Computed values

Q: What does rev-vdW-DF2 give for the band of the rock of CH3 bonded to Si (the 3rd highest in wavenumber of 3 such; one mode per cell) at the reacting site after the step Ge-H* + SiMe3(NMe2) → Ge-SiMe3* + HNMe2 on Ge(111) with each topmost Ge atom capped by a single H (cell covering 1.2 square nanometres) (remark: the product may have lower forms)?
A: The harmonic vibrational frequency is 669 cm^-1.

Task: estimate the RPBE-D3(0) on r2SCAN+rVV10 geometries result for single F atom on free-standing 1L h-BN with a 5-7-7-5 Stone–Wales defect (final site on arrival from the upper side of the relaxed defect, whose faces are inequivalent) (remark: the atom heals the defect).
Answer: total magnetic moment μ_tot (spin contribution) 1 Bohr magnetons

Q: What does r2SCAN give for an O atom (bonded to 2 Ga and 1 Zn; to 3 Ga and 1 Zn without the defect; 3.80 Å from the defect) at an O vacancy holding two H (charge 0; as two H on metals; the missing O was bonded to 3 Ga; nearest metals Ga at 1.9 Å, Ga at 2.1 Å, Ga at 2.6 Å, Ga at 3.0 Å and Ga at 3.4 Å) in amorphous Ga-Zn oxide (Ga:Zn = 5:1) (remark: such values missed their lab check; a learned potential made the glass)?
A: The oxygen-17 quadrupolar coupling C_Q is -2.80 MHz and the electric-field-gradient (EFG) asymmetry η is 0.69.

Q: What does rev-vdW-DF2 give for the reaction Al(C2H5)* + H* → Al* + C2H6* on Al-terminated Ni2Al3(10-11) (remark: this method puts whole depositions too far uphill)?
A: The surface reaction energy ΔE, each adsorbate in its own cell is 0.15 eV.

Q: What does r2SCAN give for the nitrogen vacancy with added oxygen near the interface between Si₃N₄ and (001) silicon (in the amorphous Si₃N₄, 0.3 Å away from interface 1) (remark: one site in one model; shallow levels aren't counted; the defect moves or rebonds away from this site; includes a wider rearrangement of the stack; its depth differs with its charge)?
A: The stable charge state throughout the Si band gap is 1 e.

Q: What does HSE06 give for Sn on Pb's site in PbZrO3 (Pbam) (on the 4g site with 4 O neighbours at a mean 2.50 Å, with the pure elements as reservoirs) (remark: not checked against measurements)?
A: The defect formation energy ΔHD,q (q = -4, EF = EV) is 14.69 eV.

Q: What does HSE06 give for vanadium (V, which isn't a vacancy) on Si's site next to a vacancy of C in 4H-SiC (P63mc) (4H polytype, charge +2, spin 1/2, on the hexagonal site of C and the quasi-cubic site of Si, about Cs symmetry, nucleus: V with 3 C at 1.93 to 2.06 Å, part of the defect and with the most spin) (remark: not checked against measurements)?
A: The quadrupole coupling constant e²qQ/h for ⁵¹V is 5.34 MHz and the EFG asymmetry (Vxx − Vyy)/Vzz is 0.07.

Q: What does r2SCAN on HSE06 geometries give for Al on B's site next to B on N's site in h-BN (P63/mmc) (at the measured lattice, charge +1, spin 1/2, about Cs symmetry, nucleus: N with 3 B at 1.45 Å, 3.15 Å from the atom with the most spin, mean of 2 alike) (remark: in a test radical the isotropic part was over 25% off the all-electron value)?
A: The ¹⁴N isotropic hyperfine coupling constant is 3.43 MHz and the axial part b of the ¹⁴N hyperfine interaction (A∥ = a_iso + 2b) is 1.28 MHz.

Q: What does ωB97M-V/SMD//B3LYP-D4 give for H₃PO₄-mediated Si–N bond breaking with H₃O⁺ participation in the Si(NH₂)₂F-N(SiH₃)₂ cluster model of SiN_x in aqueous media (with 3 extra water molecules treated explicitly, 1 mol L⁻¹ preassembled etchant, via an associative pathway) (remark: this method missed its lab check; no saddle was found, so a constrained structure stands in for it)?
A: The electronic energy of the Si–O bond-forming first transition state with respect to the separated reactants is -86.5 kJ mol⁻¹ and the electronic energy of the third transition state (formation of the Si–O bond) with respect to the isolated reactants is -144.1 kJ mol⁻¹.

Q: What does LAK on r2SCAN geometries give for an In atom (bonded to 5 O; to 6 O without the defect; 2.36 Å from the defect) at an O vacancy (charge 0; the missing O was bonded to 2 In and 2 Zn; nearest metals In at 1.3 Å, Zn at 2.1 Å, In at 2.4 Å, Zn at 3.1 Å and Zn at 3.1 Å) in amorphous oxide with a metal composition of In:Ga:Zn = 2:1:3 (remark: such values missed their lab check, which had only other elements; a learned potential made the glass)?
A: The ¹¹⁵In quadrupolar coupling constant C_Q is 147 MHz.

Q: What does HSE06 give for a near-interface hydrogen interstitial in HfO₂/SiO₂/strained Si₀.₇₅Ge₀.₂₅(001) (lattice-matched in plane to Si) (located 1.4 Å into the amorphous SiO₂ film from interface 1, the upper (001) Si₀.₇₅Ge₀.₂₅ surface, attached to 2 Si at charge +1 and to 1 Si at charge -1) (remark: one site in one model; its rebonding leaves an atom further out short of a bond; its depth differs with its charge; this method missed its lab check)?
A: The thermodynamic charge transition level ε(+1/0) referenced to the Si₀.₇₅Ge₀.₂₅ valence band maximum is 0.32 eV, the (+1/0) charge transition level below the CBM of Si₀.₇₅Ge₀.₂₅ is 0.60 eV, the ε(+1/0) − E_VBM, a-SiO₂ is 4.43 eV, the depth of the (+1/0) defect level below the conduction band edge of amorphous SiO₂ is 3.04 eV, the ε(+1/0) − E_VBM, a-HfO₂ is 3.77 eV and the depth of the (+1/0) defect level below the conduction band edge of amorphous HfO₂ is 1.79 eV.

Q: What does PBE0-D3(BJ)/SMD//B3LYP-D4 give for aqueous-phase scission of the titanium–oxygen bond in Ti(OH)F₂-OTi(OH)₃ (a molecular model for TiO₂) by the F⁻ ion (with 3 extra explicit water molecules and 1 M etchant, route where the new group first attaches to the metal) (remark: this method missed its lab check; no saddle was found, so a constrained structure stands in for it; includes the metal's uptake of water; the metal may hold too few waters; forms with a further bridge, which can be much lower, were left out)?
A: The Gibbs free energy of TS3 (Ti-O bond cleavage) relative to the separated reactants at 25 °C is -4.4 kJ mol⁻¹.

Q: What does HISS give for a Mg–N defect pair (Mg_Zn–N_O) in InGaZnO₄ (P2/m) (cation-ordered structure, O site coordinated by 2 Ga + 2 Zn, average distance 2.03 Å, total magnetic moment 1 μB for q = +2 and 0 μB for q = +1, metastable configuration for q = +2) (remark: one charge is never the lowest (negative U); the pair isn't bound at some charges; this method missed its lab check)?
A: The charge-state transition level (2+/+) referenced to the VBM is 1.66 eV and the charge-state transition level (2+/+) under the CBM is 2.38 eV.

Task: estimate the LAK on r2SCAN geometries result for an O atom (bonded to 2 In and 3 Zn; to 2 In and 2 Zn without the defect; 3.62 Å from the defect) at an O vacancy with one H 4.1 Å away (charge -1; as H on metal; the missing O was bonded to 2 In and 2 Zn; the metals nearest to the vacant site are Zn at 1.6 Å, In at 1.8 Å, In at 2.5 Å, In at 3.1 Å and Zn at 3.3 Å) in amorphous indium-zinc oxide (1:1 In:Zn) (remark: such values missed their lab check; a learned potential made the glass; metals trap two of the electrons, and in HSE06 such forms are almost never as stable as charge +1).
Answer: oxygen-17 quadrupolar coupling C_Q 0.89 MHz

Task: estimate the LAK with a full core hole on r2SCAN geometries result for an O atom (neighbours Ga at 2.01 Å (which has 6 O), In at 2.07 Å (6 O), In at 2.11 Å (6 O)) in amorphous In-Ga oxide (In:Ga = 2:1) (defect-free, quenched sample 3, 1 eV broadening, energy scale calibrated to ZnO's measured peak) (remark: not checked against measurements; a learned potential made the glass).
Answer: cross section at the 1st of 2 maxima in the O K-edge NEXAFS spectrum 0.76 Mb and O K-edge XANES peak height (absolute cross section, 2nd of 2 peaks) 0.89 Mb

Task: estimate the binary-encounter-Bethe (BEB) theory on G0W0 levels//ωB97X-D3(BJ) result for gaseous NiCpF (name: (cyclopentadienyl)fluoronickel) (remark: not checked against measurements).
Answer: maximum total electron-impact ionization cross section 15.4 Å² and electron ionization (EI) cross-section peak energy 92 eV